Calculated properties

| crystal | space group | system | theory | remark | result | experiment |
|---|---|---|---|---|---|---|
| TaCo8 | I4/mmm | (101) surface, 9.6 Å film | r2SCAN | - | mean NN distance 2.397 angstrom; slab thickness between the outermost nuclei 8.361 angstrom; minimum nearest-neighbour distance 2.338 angstrom | - |
| orthorhombic vanadium(V) oxide | Pmmn | tantalum at the vanadium position, substitution level 1/8 | HSE06 | doubtful: it relaxed to a cell whose proportions differ from the given one's by over 8% | calculated maximum bandgap in the neighbourhood of the Fermi energy 3.504 eV; calculated energy gap between occupied and unoccupied states 3.504 eV | undoped V2O5 (Pmmn): band gap = 2.17 eV |
| Au5Ag4Zn4 | I4/m | (110) surface, 7.1 Å film | r2SCAN | doubtful | DOS near E_F (about ±0.2 eV) 0.276 states/eV per atom | - |
| wurtzite-stannite copper zinc silicon selenide | - | boron at the silicon position, substitution level 1/4 | HSE06 | - | substitution energy E_sub 1.73 eV | - |
| Pd6AuZn2 | - | (010) film, about 11 Å thick ({001} on the underlying tetragonal axes), with Cu for the outermost Pd | HISS | - | calculated band gap 0.00 eV | - |
| Cd5ZnS5Te | Cm | - | r2SCAN | - | E_form -0.78 eV atom⁻¹ | - |
| KAlSe2 | C2/c | - | r2SCAN | - | E_form -1.33 eV atom⁻¹ | - |
| Zr2Ti2CrN5 | R3m | neutral zirconium vacancy (site 2 of 2), 40-site supercell | r2SCAN+rVV10 | - | DOS near E_F (about ±0.4 eV) 0.296 states/eV per atom; spin polarization near the Fermi level -5.45 %; maximum atom-resolved spin moment 2.466 μB | - |
| K2CaSn2S4 | C2/m | (010) surface, 8.1 Å slab | optPBE-vdW | - | calculated band gap 1.32 eV | - |
| Mg5Sn2 | C2/c | neutral magnesium-on-tin antisite, 28-site supercell | r2SCAN+SOC | - | DOS near E_F (about ±0.4 eV) 0.326 states/eV per atom | - |
| BaCu2Si | Pmmn | - | r2SCAN+SOC | - | DOS near E_F (about ±0.2 eV) 0.337 states/eV per atom | - |
| InGa3N2Sb2 | R3m | (11-20) surface, 9.5 Å slab | HSE06 | - | E_vac − E_VBM 4.52 eV | - |